Crystal	Method	Remark	Result
LaSeF(10-10)/Sb2Se3(100) heterojunction	r2SCAN+rVV10 with HSE06 band edges	-	VBO (LaSeF relative to Sb2Se3) 0.14 eV; CBO (LaSeF relative to Sb2Se3) 1.24 eV
crystalline ZrAlN2–a-ZrO2 interface, interfacial oxygen 4.5 nm⁻²	r2SCAN with HSE06 band edges	a learned potential made the glass; doubtful	φBp 4.277 eV
1L-MoxW1−xS2 (x = 0.5)/1L-GeSe	HSE06 with r2SCAN's spin-orbit shift	-	calculated Eg(GeSe) 1.819 eV; calculated Eg(Mo0.5W0.5S2) 2.051 eV
PrHg(110) on top of MnF2(100)	r2SCAN+rVV10	this method failed a lab check: work of separation	work of interfacial separation 1.14 J m⁻²
Im-3m Cs(110) on P63mc BeO(11-20)	r2SCAN+rVV10	this method failed a lab check: work of separation	work of interfacial separation 0.16 J m⁻²
P3121 IrGe4(10-10) on Pc Ag2ZnSiS4(010)	r2SCAN+rVV10 with HSE06 band edges	this method failed a lab check: a barrier's change between two metals on one substrate	φBn 0.79 eV; φBp 2.19 eV
Ti3O(0001) on top of zinc-blende BN(111)B	r2SCAN+rVV10	this method failed a lab check: work of separation	work of interfacial separation 4.56 J m⁻²
Ru3Be–a-SiO2 interface	r2SCAN with HSE06 band edges	a learned potential made the glass; doubtful	φBp 4.851 eV
Cu2CdGeTe4(001)/K2O(110) heterojunction	r2SCAN+rVV10 with HSE06 band edges	-	VBO (Cu2CdGeTe4 relative to K2O) 0.94 eV; CBO (Cu2CdGeTe4 relative to K2O) -1.75 eV
WTeS on PtS2	r2SCAN+rVV10 with HSE06 band edges	-	CBO (WTeS relative to PtS2) -0.105 eV
Pt3Sn(111) on ZnF2(110) (rutile structure)	r2SCAN+rVV10 with HSE06 band edges	-	φBn 1.53 eV
Ag2F(10-10) on top of Ga2AsP(100) [zincblende (110)]	r2SCAN+rVV10	-	closest atomic contact across the interface 1.88 Å; interface dipole -0.09 eV
P63/mmc Lu(10-10) on P-4m2 AlInP2(100) [zincblende (110)]	r2SCAN+rVV10	this method failed a lab check: work of separation	work of interfacial separation 2.48 J m⁻²
ZrSiS–1L MoTe2 interface	r2SCAN+rVV10 with HSE06 band edges	this method failed a lab check: a barrier's change between two contacts, against spectra	φBn 1.066 eV; φBp 0.31 eV
Cu(110) on top of MgB7(011)	r2SCAN+rVV10	-	closest atomic contact across the interface 1.97 Å; interface dipole -0.47 eV
Sn(110)/ScAlCO(01-12)	r2SCAN+rVV10 with HSE06 band edges	this method failed a lab check: a barrier's change between two metals on one substrate	φBn 0.61 eV; φBp 0.56 eV